Simulation summary

Task: estimate the r2SCAN result for CaLaGa3O7 (Cmm2, No. 35).
Answer: La quadrupolar coupling constant CQ (absolute value) 99.8 MHz and highest nuclear quadrupole resonance frequency of lanthanum 21.3 MHz

Task: estimate the r2SCAN result for Sr3Pt8Sn (R3m, No. 160).
Answer: minimum Pt–Pt interatomic distance 2.70 Å, closest Pt–Sn contact distance 2.92 Å and closest Sr–Pt contact distance 3.14 Å

Task: estimate the r2SCAN shifted to the HSE06 gap + SOC result for C3H6BiN9O (P21/c, No. 14).
Answer: index of refraction along b at a wavelength of 589 nm 1.82, principal refractive index at 589 nm (axis inclined 27° to c) 2.11 and refractive index at 589 nm in a direction 27° from the a axis 2.51

Q: What does r2SCAN give for NiPd6In (P4/mmm, No. 123)?
A: The magnetic moment per atom is 0.24 μB/atom.

Q: What does r2SCAN give for Pt7Sn3 (C2/m, No. 12)?
A: The closest Pt–Sn contact distance is 2.70 Å and the minimum Pt–Pt interatomic distance is 2.77 Å.

Q: What does r2SCAN give for TiPt3Al2 (Pmmm)?
A: The bulk modulus is 204 GPa.

Q: What does r2SCAN give for SnNbF6 (C2/m, No. 12)?
A: The effective hole mass along a direction 6° from the a axis is 4.5 m_e, the hole effective mass at 6° from the c* axis is 5.2 m_e and the hole eff. mass (b direction) is 8.9 m_e.

Q: What does r2SCAN give for Mg2ZrPt9 (P4/mmm, No. 123)?
A: The zz component of the Mg electric-field-gradient tensor in its principal axis system is 0.07 ×10²¹ V/m², the asymmetry parameter of the electric field gradient at Mg is 0.00, the Mg quadrupolar coupling constant CQ (absolute value) is 0.323 MHz, the highest nuclear quadrupole resonance frequency of magnesium is 0.097 MHz, the zz component of the Zr electric-field-gradient tensor in its principal axis system is -0.50 ×10²¹ V/m² and the asymmetry parameter of the electric field gradient at Zr is 0.00.